Simulation summary

| formula | case | method | remark | result |
|---|---|---|---|---|
| bare Ru(0001) | (1-ethyl-1,4-cyclohexadiene)(ethylbenzene)ruthenium adsorbed on a full inhibitor layer of acetylacetone (enol) (bound by Hacac → C5H7O2* + ½ H2; 2.5 per nm²), less one molecule per cell,, 1.57 nm² cell | transition-state theory on optB88-vdW//r2SCAN+rVV10 | not checked against measurements; with estimated vibrations | Arrhenius activation energy of molecular desorption (250 °C) 1.24 eV; log10 of the rate constant of molecular desorption in s⁻¹ (150 °C) 4.3; log10 of the rate constant of molecular desorption in s⁻¹ (250 °C) 7.2; log10 of the rate constant of molecular desorption in s⁻¹ (350 °C) 9.1 |
| a-SiO₂ (4.1 OH/nm²) | bis(cyclopentadienyl)cobalt adsorbed on a full inhibitor layer of acetic acid (bound by AcOH + OH* → C2H3O2* + H2O; 3.4 per nm²), less one molecule per cell,, 1.45 nm² cell | transition-state theory on HSE06-D3(BJ)//r2SCAN+rVV10 | not checked against measurements; one patch of a glass that a learned potential made; the slab has a lower form; with estimated vibrations | Arrhenius activation energy of molecular desorption (250 °C) 0.56 eV; log10 of the rate constant of molecular desorption in s⁻¹ (150 °C) 9.5; log10 of the rate constant of molecular desorption in s⁻¹ (250 °C) 10.8; log10 of the rate constant of molecular desorption in s⁻¹ (350 °C) 11.6 |
| W (110), bare | Mo(CO)6 adsorbed on a full inhibitor layer of 1,2,4-triazole (bound by triazole → C2H3N3*; 2.7 per nm²), 1.48 nm² cell | transition-state theory on r2SCAN+rVV10 | not checked against measurements; with estimated vibrations | Arrhenius activation energy of molecular desorption (250 °C) 0.81 eV; log10 of the prefactor of molecular desorption in s⁻¹ (250 °C) 19.5; log10 of the rate constant of molecular desorption in s⁻¹ (150 °C) 9.8; log10 of the rate constant of molecular desorption in s⁻¹ (250 °C) 11.7; log10 of the rate constant of molecular desorption in s⁻¹ (350 °C) 12.9 |
| a-Al₂O₃ (7.2 OH/nm²) | Mo(CO)6 adsorbed on a full inhibitor layer of bis(dimethylamino)dimethylsilane (bound by SiMe2(NMe2)2 + H* → SiC4H12N* + C2H7N; 1.8 per nm²), less one molecule per cell,, 1.11 nm² cell | transition-state theory on optB88-vdW//r2SCAN+rVV10 | not checked against measurements; one patch of a glass that a learned potential made; the slab has a lower form; with estimated vibrations | Arrhenius activation energy of molecular desorption (250 °C) 0.81 eV; log10 of the rate constant of molecular desorption in s⁻¹ (150 °C) 6.7; log10 of the rate constant of molecular desorption in s⁻¹ (250 °C) 8.6; log10 of the rate constant of molecular desorption in s⁻¹ (350 °C) 9.8 |
| a-HfO₂ (6.7 OH/nm²) | methoxo(methyl)bis(methylcyclopentadienyl)hafnium adsorbed, 1.19 nm² cell | transition-state theory on r2SCAN+rVV10 | not checked against measurements; one patch of a glass that a learned potential made | Arrhenius activation energy of molecular desorption (250 °C) 1.46 eV; log10 of the prefactor of molecular desorption in s⁻¹ (250 °C) 19.3; log10 of the rate constant of molecular desorption in s⁻¹ (150 °C) 1.9; log10 of the rate constant of molecular desorption in s⁻¹ (250 °C) 5.3; log10 of the rate constant of molecular desorption in s⁻¹ (350 °C) 7.5; log10 of the rate constant of molecular desorption in s⁻¹ (450 °C) 9.1 |
| amorphous Si₃N₄ surface with 4.3 NH₂ nm⁻² and 4.3 NH nm⁻² | Mo(CO)6 adsorbed on a full inhibitor layer of butanoic acid (bound by nPrCOOH + NH2* → C4H7O2* + NH3; 4.3 per nm²), 1.16 nm² cell | transition-state theory on r2SCAN+rVV10 | not checked against measurements; one patch of a glass that a learned potential made; the slab has a lower form; with estimated vibrations | Arrhenius activation energy of molecular desorption (250 °C) 0.40 eV; log10 of the prefactor of molecular desorption in s⁻¹ (250 °C) 16.4; log10 of the rate constant of molecular desorption in s⁻¹ (150 °C) 11.6; log10 of the rate constant of molecular desorption in s⁻¹ (250 °C) 12.6 |
| bare TiN(100) surface | MoOF4 adsorbed on a full inhibitor layer of aniline (bound by aniline → C6H6N* + ½ H2; 4.5 per nm²), less one molecule per cell,, 1.78 nm² cell | transition-state theory on r2SCAN+rVV10 | not checked against measurements; with estimated vibrations | Arrhenius activation energy of molecular desorption (400 °C) 3.71 eV; log10 of the prefactor of molecular desorption in s⁻¹ (400 °C) 18.4; log10 of the rate constant of molecular desorption in s⁻¹ (250 °C) -17.4; log10 of the rate constant of molecular desorption in s⁻¹ (400 °C) -9.4; log10 of the rate constant of molecular desorption in s⁻¹ (550 °C) -4.3 |
| amorphous WO3 with 4.1 OH per nm² (a model of tungsten's native oxide) | MoO2Cl2 adsorbed on a full inhibitor layer of acetic acid (bound by AcOH + OH* → C2H3O2* + H2O; 3.4 per nm²), 1.46 nm² cell | transition-state theory on ωB97M-V//r2SCAN+rVV10 | not checked against measurements; one patch of a glass that a learned potential made; with estimated vibrations | Arrhenius activation energy of molecular desorption (400 °C) 0.85 eV; log10 of the rate constant of molecular desorption in s⁻¹ (250 °C) 9.6; log10 of the rate constant of molecular desorption in s⁻¹ (400 °C) 11.5; log10 of the rate constant of molecular desorption in s⁻¹ (550 °C) 12.6 |
| amorphous TiO2 with 4.1 OH per nm² | TiCl4 adsorbed on a full inhibitor layer of bis(dimethylamino)dimethylsilane (bound by SiMe2(NMe2)2 + H* → SiC4H12N* + C2H7N; 2.0 per nm²), 1.46 nm² cell | transition-state theory on optB88-vdW//r2SCAN+rVV10 | not checked against measurements; one patch of a glass that a learned potential made; with estimated vibrations | Arrhenius activation energy of molecular desorption (250 °C) 0.63 eV; log10 of the rate constant of molecular desorption in s⁻¹ (150 °C) 8.6; log10 of the rate constant of molecular desorption in s⁻¹ (250 °C) 10.1; log10 of the rate constant of molecular desorption in s⁻¹ (350 °C) 11.1 |